{"compound": "NiTeO4(010) slab", "space_group": "P2_1/c", "method": "r²SCAN+U", "specific surface energy [J m⁻²]": 1.16}
{"compound": "Ba3SrMo4O16", "space_group": "P1", "system": "(001) surface", "method": "r2SCAN meta-GGA", "specific surface energy [J m⁻²]": 0.54}
{"compound": "Ca15PbGe16O48(22-1) slab", "space_group": "Cm", "method": "r2SCAN meta-GGA", "specific surface energy [J m⁻²]": 1.30}
{"compound": "Sr13Ir2(100) slab", "space_group": "P-1", "method": "r2SCAN meta-GGA", "specific surface energy [J m⁻²]": 0.36}
{"compound": "Zn2Si2SbP3(001) slab", "space_group": "C2", "method": "r2SCAN meta-GGA", "specific surface energy [J m⁻²]": 0.73}
{"compound": "ZrH2As2O6", "space_group": "P-3m1", "system": "(0001) surface", "method": "r²SCAN+D4", "specific surface energy [J m⁻²]": 0.15}
{"compound": "Ti5VIr6(112) slab", "space_group": "Immm", "method": "r2SCAN meta-GGA", "specific surface energy [J m⁻²]": 2.51}
{"compound": "YAlSe3(201) slab", "space_group": "Pm", "method": "r2SCAN meta-GGA", "remark": "perhaps lowered by a distortion", "specific surface energy [J m⁻²]": 0.40}